DFT results

formula; symmetry; functional; result
intermetallic Sc2CuAg; Fm-3m, #225; r2SCAN meta-GGA; "interband ε_2 at 0.5 eV 82; interband ε_2 at 0.75 eV 20; interband ε_2 at 1 eV 7.7; interband ε_2 at 1.25 eV 6.9; interband ε_2 at 1.5 eV 6.6; interband ε_2 at 2 eV 5.9"
MnCuGaAl; Pmmm; r2SCAN meta-GGA; "interband ε_2 at 0.5 eV 21; interband ε_2 at 0.75 eV 16; interband ε_2 at 1 eV 15; interband ε_2 at 1.25 eV 18; interband ε_2 at 1.5 eV 18; interband ε_2 at 2 eV 16"
intermetallic MoRu2; C2/m, #12; r2SCAN meta-GGA; "interband ε_2 at 0.5 eV 142; interband ε_2 at 0.75 eV 95; interband ε_2 at 1 eV 67; interband ε_2 at 1.25 eV 56; interband ε_2 at 1.5 eV 46; interband ε_2 at 2 eV 39"
La3Ag3Zn8; Immm; r2SCAN meta-GGA; "interband ε_2 at 3 eV 8.3; interband ε_2 at 5 eV 6.4"
intermetallic Sc2NiAg; P4/mmm, #123; r2SCAN meta-GGA; "interband ε_2 at 3 eV 10; interband ε_2 at 5 eV 7.9"
potassium tin iodide KSn2I6; C2/m, #12; r²SCAN+rVV10; "interband ε_2 at 3 eV 1.1; interband ε_2 at 5 eV 5.2"
palladium silver antimonide Pd14AgSb; P4/mmm, #123; r2SCAN meta-GGA; "interband ε_2 at 0.5 eV 136; interband ε_2 at 0.75 eV 73; interband ε_2 at 1 eV 47; interband ε_2 at 1.25 eV 36; interband ε_2 at 1.5 eV 28; interband ε_2 at 2 eV 19"
ordered LaIr2Sn0.5Ge1.5; P-4m2, #115; r2SCAN meta-GGA; "interband ε_2 at 0.5 eV 27; interband ε_2 at 0.75 eV 35; interband ε_2 at 1 eV 39; interband ε_2 at 1.25 eV 28; interband ε_2 at 1.5 eV 24; interband ε_2 at 2 eV 15"
AmOI; P4/nmm, #129; r²SCAN+rVV10; "interband ε_2 at 3 eV 0.14; interband ε_2 at 5 eV 5.3"
Sc3Au2Ga3; P-62m; r2SCAN meta-GGA; "interband ε_2 at 3 eV 16; interband ε_2 at 5 eV 7.2"
Y5AuTe4; I4/m; r²SCAN+rVV10; "interband ε_2 at 0.5 eV 44; interband ε_2 at 0.75 eV 34; interband ε_2 at 1 eV 22; interband ε_2 at 1.25 eV 18; interband ε_2 at 1.5 eV 11; interband ε_2 at 2 eV 8.0"
tantalum nickel boride TaNiB3; Cmcm, #63; r2SCAN meta-GGA; "interband ε_2 at 0.5 eV 60; interband ε_2 at 0.75 eV 50; interband ε_2 at 1 eV 36; interband ε_2 at 1.25 eV 31; interband ε_2 at 1.5 eV 29; interband ε_2 at 2 eV 22"
intermetallic HfVPd6; P4/mmm, #123; r2SCAN meta-GGA; "interband ε_2 at 3 eV 21; interband ε_2 at 5 eV 7.0"
silver telluride AgTe3; Im-3m, #229; r²SCAN+rVV10; "interband ε_2 at 0.5 eV 73; interband ε_2 at 0.75 eV 76; interband ε_2 at 1 eV 29; interband ε_2 at 1.25 eV 14; interband ε_2 at 1.5 eV 7.8; interband ε_2 at 2 eV 3.5"
magnesium rhodium germanide Mg4RhGe; C2/c, #15; r2SCAN meta-GGA; "interband ε_2 at 3 eV 13; interband ε_2 at 5 eV 4.5"
intermetallic Hf6ZnGa; P4/mmm, #123; r2SCAN meta-GGA; "interband ε_2 at 0.5 eV 63; interband ε_2 at 0.75 eV 48; interband ε_2 at 1 eV 55; interband ε_2 at 1.25 eV 44; interband ε_2 at 1.5 eV 36; interband ε_2 at 2 eV 27"